1. Ir6MnTa (No. 123): DFT (PBEsol) cell volume per atom 14.1 Å³ per atom